Simulation summary

4H-SiC, defect pair of interstitial C and interstitial F, 4H polytype, charge -2, spin 1/2, about Cs symmetry, nucleus: Si with 4 C at 1.80 to 1.93 Å and 1 F at 1.91 Å, 1.8 Å from the atom with the most spin, mean of 2 alike by DD-PBE0 on HSE06 geometries -> Voronoi spin population of the atom 0.033 electrons
perovskite cell of 4 SrTiO3 units with co-substitution of 1 Sr by La and 1 Ti by Al, lowest arrangement found, (111) film at -2% biaxial strain, space group P1, pseudocubic axes a ≤ b ≤ c by DFT (LDA) (remark: not checked against measurements; for one orientation of the dopants; the cell is polar, so this may be a frozen ferroelectric's response; omits the quantum motion that keeps real SrTiO3 non-polar; includes local shifts around the defects) -> ionic polarisation using formal charges 1.5 μC/cm²
OH-terminated amorphous SiO2 (4.1 OH nm⁻²), reaction O-[C3H9Si]* + ZnEt2 → O-ZnEt* + [C3H9Si]Et (ZnEt2 = diethylzinc) at a full inhibitor layer of (dimethylamino)trimethylsilane (bound by SiMe3(NMe2) + H* → SiC3H9* + C2H7N; 2.8 per nm²), less one molecule per cell,, 1.45 nm² cell by optB88-vdW//r2SCAN+rVV10 (remark: not checked against measurements; one patch of a glass that a learned potential made; the slab has a lower form) -> ETS − E(separated reactants) 1.53 eV, energy barrier with respect to the adsorbed state 2.43 eV, reaction energy to the adsorbed products, relative to the separated reactants -0.53 eV, overall energy change of reaction from isolated reactants to isolated products 0.27 eV
threefold-coordinated Si atom with one dangling bond and three Si neighbours, near the interface between HfO2 and Si(001), 0.6 Å into the Si from interface 1, the upper (001) face of Si against HfO2, total charge +1, reaction: Si-H + H in a bond of the channel → bare Si + H2 by HISS (remark: one path at one site in one model; the same calculation in HSE06 missed its lab check) -> IS energy vs. isolated DB⁰ + H2(g) + h⁺ at the Si VBM -0.89 eV, transition-state energy relative to the isolated neutral dangling bond, gas-phase H2 and a hole at the Si valence-band maximum 1.97 eV, FS energy vs. bare neutral DB, H2(g) and a hole at the Si VB edge -0.11 eV